DFT results

scheelite SrWO4 (I41/a)
functional: an optimally tuned hybrid (PBE-based)
SR exact-exchange weight from optimal tuning: 25.7 %
second central moment of the Wannier function used in the tuning procedure: 1.08 Å²

Ca5Ge3H (I4/mcm, no. 140)
functional: DFT-r2SCAN
E_f: -0.7 eV atom⁻¹